{"formula": "Mg2CdPb", "sg": "F-43m", "xc": "revPBE", "density of electronic states g(E) within roughly 0.2 eV on either side of the Fermi level [states/eV per atom]": 0.408}
{"formula": "GeTaCSn", "sg": "P3m1", "xc": "r2SCAN", "density of electronic states g(E) within roughly 0.2 eV on either side of the Fermi level [states/eV per atom]": 0.604}
{"formula": "HgPbO3", "sg": "R32", "case": "constrained to the HgGeO3 lattice", "xc": "r2SCAN+D3(BJ)", "remark": "doubtful", "density of electronic states g(E) within roughly 0.2 eV on either side of the Fermi level [states/eV per atom]": 0.066}
{"formula": "BaNi2GeSn", "sg": "I4mm", "xc": "AM05", "density of electronic states g(E) within roughly 0.2 eV on either side of the Fermi level [states/eV per atom]": 0.677}
{"formula": "FeCo2Ni4Au", "sg": "Pmm2", "xc": "vdW-DF2", "density of electronic states g(E) within roughly 0.2 eV on either side of the Fermi level [states/eV per atom]": 0.950, "near-EF spin polarization [%]": -69.44, "largest on-site spin moment [Bohr magnetons]": 2.649}
{"formula": "ZrNb2N3", "sg": "Immm", "case": "+2.4% (100) biaxial strain", "xc": "r2SCAN", "density of electronic states g(E) within roughly 0.2 eV on either side of the Fermi level [states/eV per atom]": 0.375}
{"formula": "AuCuSn2", "sg": "Imm2", "xc": "r2SCAN", "density of electronic states g(E) within roughly 0.2 eV on either side of the Fermi level [states/eV per atom]": 0.315}
{"formula": "HfTi2V2N5", "sg": "Immm", "case": "strained +4.5% in shear between [100] and [001]", "xc": "PBE", "density of electronic states g(E) within roughly 0.2 eV on either side of the Fermi level [states/eV per atom]": 0.615}